Calculated properties

| Compound | Space group | Theory | Formation energy per atom [eV per atom] |
|---|---|---|---|
| Sr3Cr2O6 | No. 139 | r2SCAN+U | -2.76 |